First-principles data

formula	system	functional	remark	ΔE_TS relative to the clean surface (gas-phase reference for both) [eV]
N₂O* decomposition to N₂* + O* over Ru(0001) in the presence of coadsorbed ethylcyclopentadienyl (EtCp) at 1.9 nm⁻²	A = 1.59 nm²	rev-vdW-DF2	this method missed its lab check on clean surfaces' barriers; the barrier may be too high, as the path starts above the reactants' lowest state; the saddle has no imaginary mode on a rigid slab; the saddle is mainly another motion than the bond's breaking; the clean surface's value is doubtful; the clean surface's cell may differ in width	0.20
formation of 2 H* from surface-bound H₂ on the (110) facet of Mo with C₆H₆ already adsorbed at an areal density of 2.3 nm⁻²	A = 1.75 nm²	optB88-vdW//rev-vdW-DF2	the same calculation in rev-vdW-DF2 missed its lab check on clean surfaces' barriers; the clean surface's cell may differ in width	-0.06
HCl decomposition (HCl* → Cl* + H*) over I-modified Rh(111) with 6.0 I adatoms per nm²	A = 1.01 nm²	rev-vdW-DF2	this method missed its lab check on clean surfaces' barriers; it binds differently on the clean surface; the clean surface's value is doubtful	0.06